* hexagonal cesium magnesium trichloride (P6₃/mmc), neutral Cl vacancy, 30-atom cell, from the pure elements: PBE+D3(BJ) (remark: doubtful: it includes the strain energy of another functional's geometry) E_form 4.60 eV
* HfPt2SeTe5 (P3m1): PBE+D3(BJ) density of electronic states g(E) within roughly 0.4 eV on either side of the Fermi level 0.323 states/eV per atom
* HgZnSe2 (P63mc), (10-10) surface, 7.3 Å film: GGA-PBE conduction band minimum below the vacuum level 4.69 eV
* ordered W₀.₅Mo₀.₅O₂ (Cm), 2D form, 1 layer: GGA-PBE (remark: doubtful: it includes the strain energy of another functional's geometry) formation energy -1.92 eV/atom
* YInN₂ (P4/mmm), (110) surface plane, 9.6 Å film: GGA-PBE calculated band gap 0.00 eV
* Zr₂TiN₃ (Immm): DFT-LDA (remark: doubtful: it includes the strain energy of another functional's geometry) mixing enthalpy with respect to Fm3̄m ZrN and Fm3̄m TiN 58.06 meV per atom
* Si2CGe (P3m1), Sb substituting for Si (3-fold site), 1 in 18: PW91 (remark: doubtful: it includes the strain energy of another functional's geometry) energy of substitution 0.72 eV
* Li6ZnO4 (P42/nmc), Al substituting for Zn, 1 in 4: PET-OMat-S (machine-learned potential) energy of substitution -2.56 eV
* FeNi₆ (C2/m): EAM (force field) (remark: without LO-TO splitting) highest-frequency Γ mode without LO–TO splitting 307 cm-1
* Ga₆TeSe₅, neutral Ga vacancy (next to 1 Ga, 2 Se and 1 Te) in a sheet, 36-atom cell: GGA-PBEsol net magnetic moment of the simulation cell (spin only) 1 Bohr magnetons, largest local magnetic moment (spin contribution) 0.126 Bohr magnetons
* InAlO₃ (R3m), (112̄0) surface plane, 8.1 Å film: GGA-PBEsol valence band maximum below the vacuum level 6.56 eV
* La₂PtAu (Amm2): PET-OMat-S (machine-learned potential) mean atomic volume 26.8 Å^3/atom
* Cd2HgTe3 (Pm), Zn substituting for Cd (site 4 of 4), 1 in 8: WC (remark: doubtful: it includes the strain energy of another functional's geometry) energy of substitution 0.01 eV
* Ge₂Sb₂Te₅ (GST-225) (Cm), (010) surface plane, 6.0 Å film: MACE-MPA-0 (machine-learned potential) γ_surf 0.08 J m⁻²
* Ta3Nb3PN5 (C2): GGA-PBEsol mass density 11.10 g/cm³, mean nearest-neighbour distance 2.204 Å, unit cell dimension a 4.190 Å, b-axis length 10.47 Å, c-axis length 6.588 Å, lattice angle β of the conventional cell 107.2 °
* InGaNSb (P3m1), (11-20) surface, 5.8 Å film: r²SCAN (remark: doubtful: the gap is so narrow that the bands may be crossed or inverted) calculated Eg (direct) 0.571 eV